DFT results

- CoPt(001) (P4/mmm) deposited on Ba₃SnO(100) (Pm3̄m): r2SCAN+rVV10 work of separation 2.48 J/m², shortest distance across 2.78 Å, contact potential 2.25 eV
- P-3m1 CaMg2Sb2(0001) on R-3m Sb2Te2Se(0001), fit 2: r2SCAN+rVV10 work of separation 0.390 J/m², shortest distance across 3.07 Å, interface dipole -0.0176 eV
- YSi₂(101̄0) (P6/mmm) deposited on BaAgSb(0001) (P6₃/mmc), coincidence cell 2: r2SCAN+rVV10 (remark: this method failed a lab check: work of separation) work of separation 0.685 J/m²
- Fm-3m Au(100) on P4/mmm MnPt(001): r2SCAN+rVV10 work of separation 3.86 J/m², shortest distance across 2.76 Å, contact potential 0.655 eV
- Pr₂O₃(100) (Ia3̄) deposited on Cu₂ZnSnS₄(100) (I4̄): r2SCAN+rVV10 work of separation 1.18 J/m², shortest distance across 1.85 Å, interface dipole -0.172 eV
- Fm-3m Pt(100) on Ia-3d Y3Al5O12(100): r2SCAN+rVV10 (remark: this method failed a lab check: work of separation) work of separation 1.62 J/m²
- Sr₂Nb₅O₉(001) (P4/mmm) deposited on Cu₂ZnSnSe₄(100) (I4̄): r2SCAN+rVV10 (remark: this method failed a lab check: work of separation) work of separation 1.50 J/m²
- Bi₂MoO₆(100) (Pca2₁) deposited on Si(100) (Fd3̄m): r2SCAN+rVV10 work of separation 2.23 J/m², shortest distance across 1.63 Å, interface dipole 0.758 eV
- I4/mcm AgAuF4(110) on Fm-3m KH(110), fit 2: r2SCAN+rVV10 work of separation 1.19 J/m², shortest distance across 1.63 Å, interface dipole 1.12 eV
- CuAlS₂(110) (I4̄2d) deposited on InP(110) (F4̄3m): r2SCAN+rVV10 work of separation 0.651 J/m², shortest distance across 2.42 Å, interface dipole 0.619 eV
- OsP₂(101) (Pnnm) deposited on CuGaSe₂(101) (I4̄2d): r2SCAN+rVV10 work of separation 1.36 J/m², shortest distance across 2.26 Å, interface dipole 0.399 eV
- MgTiO₃(0001) (R3̄) deposited on Bi₂Te₃(0001) (R3̄m): r2SCAN+rVV10 work of separation 0.350 J/m², shortest distance across 3.05 Å, interface dipole 0.304 eV
- LaPd₃(100) (Pm3̄m) deposited on YP(100) (Fm3̄m): r2SCAN+rVV10 work of separation 2.53 J/m², shortest distance across 2.71 Å, contact potential 0.928 eV
- Pb(001) coating on rhombohedral perovskite-structured LaAlO₃(112̄0): r2SCAN+rVV10 (remark: this method failed a lab check: a work of adhesion's change between two substrates) work of separation 0.480 J/m², work of adhesion (at most twice the metal's surface energy) 0.483 J/m², contact angle 88.0 degrees
- LaAlO₃(0001) (R3̄c) deposited on MgF₂(101) (P4₂/mnm): r2SCAN+rVV10 work of separation 1.32 J/m², shortest distance across 1.90 Å, interface dipole -0.632 eV
- Pm-3m TbMg(110) on P42/mnm RuO2(100): r2SCAN+rVV10 work of separation 6.56 J/m², shortest distance across 1.94 Å, contact potential -2.14 eV